First-principles data

Crystal & Case & Theory & Remark & Result \\
\hline
clean TiN(100) surface & bis(ethylbenzene)molybdenum adsorbed on a full inhibitor layer of bis(dimethylamino)dimethylsilane (bound by SiMe2(NMe2)2 → SiC4H12N* + C2H6N*; 1.1 per nm²), less one molecule per cell,, 1.78 nm² cell, gas at 10 Pa & transition-state theory on r²SCAN+rVV10 & not checked against measurements; a structure isn't fully relaxed; with estimated vibrations & log10(θ) at adsorption-desorption equilibrium for the intact molecule, 250 °C, reactions ignored -5.9 \\
amorphous SiO2 surface with an OH density of 4.1 nm⁻² & MoO2Cl2 adsorbed on a full inhibitor layer of pyridine (bound by pyridine → pyridine*; 2.1 per nm²), less one molecule per cell,, 1.45 nm² cell, gas at 10 Pa & transition-state theory on HSE06-D3(BJ)//r²SCAN+rVV10 & not checked against measurements; one patch of a glass that a learned potential made; the slab has a lower form; with estimated vibrations & log10(θ) at adsorption-desorption equilibrium for the intact molecule, 400 °C, reactions ignored -5.6 \\
NH2/NH-terminated amorphous Si3N4 (4.3 NH2/nm², 4.3 NH/nm²) & tricarbonyl(2,3-dimethylbutadiene)ruthenium adsorbed on a full inhibitor layer of butanal (bound by butanal → C4H8O*; 0.9 per nm²), 1.16 nm² cell, gas at 10 Pa & transition-state theory on optB88-vdW//r²SCAN+rVV10 & not checked against measurements; one patch of a glass that a learned potential made; the slab has a lower form; with estimated vibrations & log10(θ) at adsorption-desorption equilibrium for the intact molecule, 250 °C, reactions ignored -5.9 \\
clean Ru(0001) & tricarbonyl(trimethylenemethane)ruthenium adsorbed on a full inhibitor layer of (dimethylamino)trimethylsilane (bound by SiMe3(NMe2) → SiC5H14N* + ½ H2; 1.9 per nm²), 1.57 nm² cell, gas at 10 Pa & transition-state theory on optB88-vdW//r²SCAN+rVV10 & not checked against measurements; it binds more strongly between the inhibitors; with estimated vibrations & log10(θ) at adsorption-desorption equilibrium for the intact molecule, 250 °C, reactions ignored -10.7 \\
hydroxylated m-ZrO2(-111), bridging OH coverage 4.5 nm⁻² & bis(ethylcyclopentadienyl)ruthenium adsorbed on a full inhibitor layer of acetylacetone (enol) (bound by Hacac + OH* → C5H7O2* + H2O; 3.0 per nm²), less one molecule per cell,, 1.33 nm² cell, gas at 10 Pa & transition-state theory on r²SCAN+rVV10 & not checked against measurements; the reference layer relaxed to a lower form; with estimated vibrations & log10(θ) at adsorption-desorption equilibrium for the intact molecule, 250 °C, reactions ignored -6.4 \\
clean W(110) & MoCl5 adsorbed on a full inhibitor layer of dichlorodimethylsilane (bound by SiMe2Cl2 → SiC2H6* + 2 Cl*; 2.0 per nm²), less one molecule per cell,, 1.48 nm² cell, gas at 10 Pa & transition-state theory on rev-vdW-DF2//r²SCAN+rVV10 & not checked against measurements; the inhibitors move aside, over an unknown barrier; with estimated vibrations & log10(θ) at adsorption-desorption equilibrium for the intact molecule, 400 °C, reactions ignored 0.0 \\
amorphous Al2O3 surface with an OH density of 7.2 nm⁻² & MoOF4 adsorbed on a full inhibitor layer of bis(dimethylamino)dimethylsilane (bound by SiMe2(NMe2)2 + H* → SiC4H12N* + C2H7N; 1.8 per nm²), 1.11 nm² cell, gas at 10 Pa & transition-state theory on r²SCAN+rVV10 & not checked against measurements; one patch of a glass that a learned potential made; the slab has a lower form; with estimated vibrations & log10(θ) at adsorption-desorption equilibrium for the intact molecule, 400 °C, reactions ignored -3.1 \\
bare Cu(111) & (cyclopentadienyl)tris(dimethylamido)hafnium adsorbed on a full inhibitor layer of benzenethiol (bound by PhSH → C6H5S* + ½ H2; 5.4 per nm²), less one molecule per cell,, 1.48 nm² cell, gas at 10 Pa & transition-state theory on optB88-vdW//r²SCAN+rVV10 & not checked against measurements; with estimated vibrations & log10(θ) at adsorption-desorption equilibrium for the intact molecule, 250 °C, reactions ignored -7.8 \\
amorphous Ta2O5 surface with an OH density of 4.7 nm⁻² & tricarbonyl(trimethylenemethane)ruthenium adsorbed on a full inhibitor layer of acetic acid (bound by AcOH + OH* → C2H3O2* + H2O; 3.9 per nm²), less one molecule per cell,, 1.27 nm² cell, gas at 10 Pa & transition-state theory on optB88-vdW//r²SCAN+rVV10 & not checked against measurements; one patch of a glass that a learned potential made; the slab has a lower form; with estimated vibrations & log10(θ) at adsorption-desorption equilibrium for the intact molecule, 250 °C, reactions ignored -1.2 \\
Cu2O(100) slab with 5.6 bridge-bonded OH per nm² (native Cu oxide model) & MoCl5 adsorbed on a full inhibitor layer of bis(dimethylamino)dimethylsilane (bound by SiMe2(NMe2)2 + H* → SiC4H12N* + C2H7N; 1.4 per nm²), less one molecule per cell,, 1.43 nm² cell, gas at 10 Pa & transition-state theory on HSE06-D3(BJ)//r²SCAN+rVV10 & not checked against measurements; its electronic state is in doubt; with estimated vibrations & log10(θ) at adsorption-desorption equilibrium for the intact molecule, 400 °C, reactions ignored 0.0 \\
bare a-HfO2 & RuO4 adsorbed, 1.19 nm² cell, gas at 10 Pa & transition-state theory on r²SCAN+rVV10 & one patch of a glass that a learned potential made & log10(θ) at adsorption-desorption equilibrium for the intact molecule, 250 °C, reactions ignored -0.1 \\
clean Co(0001) & MoO2Cl2 adsorbed on a full inhibitor layer of (dimethylamino)trimethylsilane (bound by SiMe3(NMe2) → SiC5H14N* + ½ H2; 2.0 per nm²), less one molecule per cell,, 1.47 nm² cell, gas at 10 Pa & transition-state theory on optB88-vdW//r²SCAN+rVV10 & not checked against measurements; with estimated vibrations & log10(θ) at adsorption-desorption equilibrium for the intact molecule, 400 °C, reactions ignored 0.0 \\